Computed values

Within PBE+D3(BJ), a two-dimensional structure of CuSnO2 (uniaxial ΔL/L_0 = +2.4% along the in-plane direction orthogonal to a shortest lattice vector) is found to have a uniaxial stress, positive in tension of 1.180 N/m.
Ni3PtTi4Si4 (Pm, no. 6) (ε_biax = -1.2% in the (001) plane) was studied in GGA-PBEsol, where its energy relative to the unstrained cell equals 4.334 meV/atom and its mean in-plane stress, positive in tension equals -4.431 GPa.